With r²SCAN, we obtain for Ba2GaO6Ta (space group #225) (at T = 300 K) a phonon thermal conductivity of 7.9 W/mK, a lattice thermal conductivity without isotope scattering of 7.9 W/mK, a lattice thermal conductivity of a polycrystal with 100 nm grains of 5.6 W/mK, a lattice thermal diffusivity of 3.1 mm²/s, a volumetric heat capacity at constant volume of 2.57 MJ/(m³ K) and a specific-heat-weighted anharmonic phonon linewidth in percent of frequency of 2.0. Calculations on chalcopyrite CdSnAs2 (space group I-42d) (at 600 K) with r²SCAN+rVV10 yield a phonon thermal conductivity of 3.4 W/mK, a lattice thermal conductivity without isotope scattering of 3.4 W/mK, a lattice thermal conductivity of a polycrystal with 100 nm grains of 1.8 W/mK, a lattice thermal diffusivity of 2.3 mm²/s, a volumetric heat capacity at constant volume of 1.46 MJ/(m³ K) and a specific-heat-weighted anharmonic phonon linewidth in percent of frequency of 3.1. Calculations on wadeite-type O9Rb2Si3Sn (at T = 300 K) with r²SCAN yield a phononic part of the thermal conductivity for heat flow along the crystallographic a axis of 2.3 W/mK, a lattice thermal conductivity κ_l in the b direction of 2.3 W/mK and a lattice thermal conductivity along the c axis of 2.9 W/mK. Calculations on δ-S3Y2 (at T = 600 K) with r²SCAN yield a phononic part of the thermal conductivity for heat flow along the crystallographic a axis of 1.5 W/mK, a lattice thermal conductivity κ_l in the b direction of 2.1 W/mK and a lattice thermal conductivity along the c axis of 1.3 W/mK. With r²SCAN, we obtain for AlNa3P2 (space group #72) (at T = 300 K) a phononic part of the thermal conductivity for heat flow along the crystallographic a axis of 1.3 W/mK, a lattice thermal conductivity κ_l in the b direction of 1.4 W/mK and a lattice thermal conductivity along the c axis of 1.9 W/mK. With r²SCAN, we obtain for O3Rh2 (space group #167) (at T = 300 K) a phonon thermal conductivity of 67 W/mK, a lattice thermal conductivity without isotope scattering of 67 W/mK, a lattice thermal conductivity of a polycrystal with 100 nm grains of 26 W/mK, a lattice thermal diffusivity of 24 mm²/s, a volumetric heat capacity at constant volume of 2.81 MJ/(m³ K) and a specific-heat-weighted anharmonic phonon linewidth in percent of frequency of 0.40. With r²SCAN, we obtain for LiLaTiO4 (space group P4/nmm) (at 300 K) a phonon thermal conductivity of 6.3 W/mK, a lattice thermal conductivity without isotope scattering of 6.4 W/mK, a lattice thermal conductivity of a polycrystal with 100 nm grains of 4.8 W/mK, a lattice thermal diffusivity of 2.4 mm²/s, a volumetric heat capacity at constant volume of 2.62 MJ/(m³ K) and a specific-heat-weighted anharmonic phonon linewidth in percent of frequency of 2.6. With r²SCAN+rVV10, we obtain for Ag2GeMgTe4 (space group #121) (at T = 300 K) a phonon thermal conductivity of 0.87 W/mK, a lattice thermal conductivity without isotope scattering of 0.88 W/mK, a lattice thermal conductivity of a polycrystal with 100 nm grains of 0.69 W/mK, a lattice thermal diffusivity of 0.69 mm²/s, a volumetric heat capacity at constant volume of 1.27 MJ/(m³ K) and a specific-heat-weighted anharmonic phonon linewidth in percent of frequency of 4.9.